DFT results

DFT (r2SCAN) predicts that Au on B's site at the As core of the 30° Shockley partial in BAs [F-43m, No. 216] (Burgers vector 1/6⟨112⟩, line along ⟨110⟩, glide plane (111), core structure: glide set, with its core atoms paired along the line, one defect per 13.5 Å of line) has an Au nearest-neighbour distance at the dislocation core (q = 0) of 2.35 Å, a Löwdin Q(Au), core site, charge state 0 of 0.72 e, a distance r from the core center, most stable site, charge state 0 of 1.8 Å and an excess Voronoi volume, in the undecorated dislocation core, of the lowest-energy site for defect charge 0 of 6.4 %.